| formula | symmetry | system | method | remark | result | observed |
|---|---|---|---|---|---|---|
| Fe₂Te | P3̄m1, trigonal | freestanding sheet, N = 2 layers | HSE12s | doubtful: this k-mesh is coarse for a metal | workfunction 4.1 eV | - |
| Sr2Bi2O2Te3 | C2/m | - | vdW-DF2 | - | electron effective mass m* 0.34 m_e | - |
| CdZn4S2Se3 | R3m | (11-20) surface, 4.0 Å film | HISS | - | calculated bandgap 3.8 eV | - |
| Se₂Te | C2, monoclinic | - | rVV10 | - | calculated max. energy gap near EF 0.379 eV; calculated HOMO-LUMO energy gap ΔEHL 0.379 eV | - |
| ordered HfCuSn₀.₅Si₀.₅As₀.₂₅P₀.₇₅ | Fmm2, orthorhombic | - | SevenNet-0 (machine-learned potential) | - | transverse acoustic velocity vT in polycrystalline form 2.151 km s⁻¹; Debye temperature (elastic) 283.3 K | - |
| Cl₃CrRb | C2/c, monoclinic | (110) slab, 12.0 Å thick | HSE06 hybrid DFT | not the ground state | EA 2.0 eV | - |
| Co₃Ge₈Ni | C2, monoclinic | neutral Ge vacancy (site 2 of 4), calculated in a cell of 36 atoms | r2SCAN meta-GGA | - | density of states N(E) averaged over approximately EF ± 0.4 eV 0.407 states/eV per atom | - |
| CdO₄Sn₃ | P2₁/m, monoclinic | neutral antisite Cd on the Sn sublattice (site 2 of 3), 32 atoms per supercell, pure elements as reference | MACE-MPA-0 (machine-learned potential) | doubtful: it includes the strain energy of another functional's geometry | defect formation energy 1.5 eV | - |
| Ga₃Nb₂Pt | P6₃/mmc, hexagonal | (101̄0) slab, 8.9 Å thick | r2SCAN meta-GGA | - | surface energy per unit area 1.7 J/m2 | - |
| MoTe2 | P63mc | sheet, 3 layers | HISS | doubtful | ionization potential 5.3 eV | MoTe2 (P63/mmc): ionisation energy = 4.9 eV ((0001) face, photoemission) |
| hcp silver | - | substitutional Hf dopant, 1 in every 36 substituted | DFT (PBEsol) | doubtful | energy of substitution 0.1 eV | - |
| CaMg₅P₄ | P3̄m1, trigonal | (112̄0) slab, 6.3 Å thick | HSE12s | - | calculated bandgap 1.6 eV | - |
| As₂BiLu₃SbY | Pm, monoclinic | - | r2SCAN meta-GGA | - | average distance d_avg from Lu to the 6 nearest atoms 2.966 Å; average distance d_avg from Y to the 6 nearest atoms 2.998 Å | - |
| ordered In₀.₂₅Ga₀.₇₅P₀.₂₅Sb₀.₇₅ | Amm2, orthorhombic | - | HSE06 hybrid DFT | - | calculated max. energy gap near EF 0.595 eV; calculated HOMO-LUMO energy gap ΔEHL 0.595 eV | - |
| CsLiPbSe2 | - | (001) film, about 10 Å thick (on the ordered crystal's own axes), with Tl for the outermost Cs | HSE12 | - | calculated bandgap 1.8 eV | - |
| Bi2Ge3O9 | P63/m | Se substituting for O (next to 1 Ge), 1 in 18 | HISS | - | calculated max. energy gap near EF 4.551 eV; calculated HOMO-LUMO energy gap ΔEHL 4.551 eV | - |
| Ba2TaRuO6 | P4/mmm | - | DFT-LDA | - | density of states N(E) averaged over approximately EF ± 0.4 eV 0.287 states/eV per atom; largest atomic spin magnetic moment 0.000 Bohr magnetons | - |
| MgPd₄Sc₂Sn | R3̄m, rhombohedral | - | r2SCAN meta-GGA | - | density of states N(E) averaged over approximately EF ± 0.2 eV 0.370 states/eV per atom | - |
| Ti10Ge3Si3 | P-62m | Ga substituting for Si, 1 in 6 | DFT-LDA | doubtful: it includes the strain energy of another functional's geometry | energy of substitution 0.9 eV | - |
| SbScSe | P4/nmm, tetragonal | (110) slab, 8.0 Å thick | HISS | doubtful: it includes the strain energy of another functional's geometry | surface energy per unit area 0.5 J/m2 | - |
| ordered Cd₀.₅Hg₀.₅BeTe₂ | I4̄2m, tetragonal | - | DFT (PBEsol) | - | electron effective mass m* 0.26 m_e | - |
| Zr2BN | Cmcm | - | r2SCAN meta-GGA | - | a-axis length 3.370 Å; lattice parameter b 19.08 Å; length of lattice vector c 3.207 Å; theoretical density 6.679 g/cm^3; average nearest-neighbor distance ⟨dNN⟩ 2.121 Å; shortest interatomic contact 1.821 Å | - |
| BrCs₂Hg | Cmcm, orthorhombic | - | r2SCAN+SOC | - | density of states N(E) averaged over approximately EF ± 0.2 eV 0.491 states/eV per atom | - |
| GaAlPSb | Pm | N substituting for P (site 1 of 2), 1 in 8 | r2SCAN meta-GGA | - | calculated HOMO-LUMO energy gap ΔEHL 0.166 eV | - |